Computed values

Calculations on amorphous Ta83Al10Hf7 oxide with r²SCAN (remark: a learned potential made the glass) yield a static dielectric constant ε0 of 18.1. With r²SCAN, we obtain for amorphous Si0.72Sc0.28O1.62N0.16 (remark: a learned potential made the glass) a formation energy per atom of -2.90 eV per atom. With HSE, we obtain for amorphous (Al2O3)0.379(SrO)0.428(TiO2)0.11(SiO2)0.083 (remark: a learned potential made the glass) a calculated bandgap energy with band tails included of 4.69 eV. With r²SCAN, we obtain for amorphous As45Te17Se33S5 (remark: a learned potential made the glass) a static dielectric constant ε0 of 13.1. Calculations on amorphous (In2O3)0.472(ZnO)0.425(Ga2O3)0.102 with r2SCAN with HSE06's shift (remark: a learned potential made the glass) yield a real part of the refractive index at 633 nm of 2.112. With r²SCAN, we obtain for amorphous Si0.93La0.07O0.453N1.008 (remark: a learned potential made the glass) a static dielectric constant ε0 of 8.54. With r²SCAN, we obtain for amorphous (B2O3)0.525(Al2O3)0.115(MgO)0.213(SiO2)0.148 (remark: a learned potential made the glass) a static dielectric constant ε0 of 4.71. Calculations on amorphous (HfO2)0.684(Ta2O5)0.178(Al2O3)0.138 with r2SCAN+rVV10 (remark: a learned potential made the glass) yield a density of 7.985 g cm⁻³, a Young's modulus E of 132 GPa, a mean coordination of the cations of 5.87, a bond length averaged over all bonds of 2.023 angstrom and a formation energy per atom of -3.41 eV per atom. With r2SCAN with HSE06's shift, we obtain for amorphous (Ta2O5)0.639(HfO2)0.213(ZrO2)0.148 (remark: a learned potential made the glass) a calculated optical band gap (Tauc) of 4.70 eV and a real part of the refractive index at 633 nm of 2.142. With r2SCAN+rVV10, we obtain for melt-quenched amorphous Al–Zr–Sr–O–N (30.6 at.% Al, 6 at.% Zr, 3.6 at.% Sr, 56.2 at.% O and 3.6 at.% N) (remark: a learned potential made the glass) a density of 3.705 g cm⁻³, a Young's modulus E of 138 GPa, a mean coordination of the cations of 4.96, a bond length averaged over all bonds of 1.972 angstrom and a formation energy per atom of -3.17 eV per atom. Calculations on amorphous Hf54Zr46 oxynitride with 33% N with r2SCAN with HSE06's shift (remark: a learned potential made the glass) yield a calculated optical band gap (Tauc) of 3.49 eV and a real part of the refractive index at 633 nm of 2.406. Calculations on amorphous Hf58Sr42 oxynitride with 35% N with r2SCAN+rVV10 (remark: a learned potential made the glass) yield a density of 7.280 g cm⁻³, a Young's modulus E of 98.7 GPa, a mean coordination of the cations of 5.71, a bond length averaged over all bonds of 2.324 angstrom and a formation energy per atom of -2.79 eV per atom. With r²SCAN, we obtain for amorphous (Al2O3)0.6(SrO)0.4 (remark: a learned potential made the glass) a static dielectric constant ε0 of 9.45. Calculations on amorphous (ZnO)0.757(Ga2O3)0.183(SiO2)0.059 with r²SCAN (remark: a learned potential made the glass) yield a static dielectric constant ε0 of 11.6. Calculations on amorphous Ga30Ge7Si13Te50 with r2SCAN with HSE06's shift (remark: a learned potential made the glass; this method failed a lab check: Tauc gap, between like materials) yield a calculated optical band gap (Tauc) of 0.972 eV. Calculations on amorphous (La2O3)0.667(SiO2)0.333 with r²SCAN (remark: a learned potential made the glass) yield a static dielectric constant ε0 of 22.4.